First-principles data

| compound | functional | remark | c_v (harmonic, 100 K) [J/g·K] | c_v (harmonic, 150 K) [J/g·K] | c_v (harmonic, 200 K) [J/g·K] | c_v (harmonic, 250 K) [J/g·K] | c_v (harmonic, 300 K) [J/g·K] | c_v (harmonic, 400 K) [J/g·K] |
|---|---|---|---|---|---|---|---|---|
| glassy C58B42 (ρ = 1.859 g/cm³) | r2SCAN+rVV10 | a learned potential made the glass | 0.189 | 0.382 | 0.590 | 0.791 | 0.975 | 1.28 |